DFT results

compound & space group & system & theory & remark & result \\
\hline
LuF₃ & No. 165 & neutral fluorine monovacancy (VF) (next to 9 F and 3 Lu), 24-atom supercell, F-rich conditions & PBE & doubtful & ΔEf 6.18 eV \\
YSc3InN5 & Imm2 & (010) surface, 9.2 Å film & PBEsol & - & avg. NN distance rNN 2.218 Å; slab thickness between the outermost nuclei 7.061 Å; minimum atomic pair distance r_min 2.146 Å \\
Ga5P4Sb & Imm2 & - & GLLB-SC & - & calculated E_gap 1.00 eV \\
InGaS2 & P-6m2 & - & PBE+D3(BJ) & - & cell parameter a 3.734 Å; unit-cell edge length c 15.71 Å \\
InAl₂GaAs₂Sb₂ & No. 6 & - & PET-OMAD-S (machine-learned potential) & - & E_form -0.20 eV/atom \\
RhPtNiAl₃ & No. 38 & - & MACE-MPA-0 (machine-learned potential) & - & compression modulus 184 GPa \\
Li₃PS₄(100) surface & No. 121 & 8.3 Å thick film & PBEsol & - & surface energy σ 0.52 J m-2 \\
Ir₂Cu(101) surface & No. 140 & 7.1 Å thick film & PBEsol & - & E_vac − EF 4.80 eV \\